First-principles data

Within an optimally tuned hybrid with spin-orbit coupling, Li2Te (lithium telluride) (space group No. 194) is found to have a theoretical band gap of 3.3 eV.

AuAgCs2Cl6 (space group No. 139) was studied in GGA-PBE, where its formation energy equals -1.1 eV/atom.

LiCl (lithium chloride) (space group No. 136) was studied in r²SCAN, where its density equals 1.65 g/cm³ and its cohesive energy equals 3.50 eV/atom. Experiment gives LiCl (NaCl structure, Fm-3m) a cohesive energy of 3.42 eV per atom. Experiment gives LiCl (rock salt, Fm-3m) a density of 2.068 g/cm³ (295 K, X-ray density).

Ga3Ir5Mg4 (space group No. 119) was studied in r²SCAN, where its net magnetic moment equals 0.0 μB/atom.

Within r²SCAN, AgYb (space group No. 63) is found to have a density of 9.27 g/cm³, an energy above competing phases of -33 meV/atom, a cohesive energy of 2.79 eV/atom and a states at Fermi level of 0.90 per eV per atom. Experimentally, AgYb (high-temperature form, CsCl type, Pm-3m) has a density of 9.36 g/cm³ (X-ray density, X-ray diffraction).

wurtzite-derived orthorhombic zinc tin nitride (space group No. 33) was studied in r²SCAN, where its density equals 6.52 g/cm³ and its energy above competing phases equals -69 meV/atom.

TaTeSe (space group Pmma) was studied in r2SCAN+D4, where its net magnetic moment equals 0.0 μB/atom.

LaLuO3 (lanthanum lutetium oxide) (space group No. 167) was studied in GGA-PBE, where its net magnetic moment equals 0.0 μB/atom.